stannite copper manganese tin sulfide in I-42m, biaxially strained by +1.5% in the (110) plane
functional: r²SCAN
strain perpendicular to the (110) plane: -1.222 %

LaNiSb2 in P4/nmm, biaxially strained by -0.5% in the (110) plane
functional: r²SCAN
strain perpendicular to the (110) plane: 0.411 %

ordered ZrSiTe0.5Se0.5 in P4mm, biaxially strained by -1% in the (110) plane
functional: r²SCAN
strain perpendicular to the (110) plane: 0.310 %

chalcopyrite silver aluminum telluride, biaxially strained by +1.6% in the (110) plane
functional: r²SCAN
strain perpendicular to the (110) plane: -1.381 %

chalcopyrite BCuS2, biaxially strained by +2% in the (110) plane
functional: r²SCAN
strain perpendicular to the (110) plane: -1.054 %

rutile-type ruthenium dioxide, biaxially strained by +3% in the (110) plane
functional: r²SCAN
strain perpendicular to the (110) plane: -1.370 %